DFT results

| compound | symmetry | system | theory | surface energy [J/m^2] |
|---|---|---|---|---|
| (100) InAgS2 surface | Pmn21, #31 | film 4.1 angstroms in thickness | r2SCAN+D4 | 0.38 |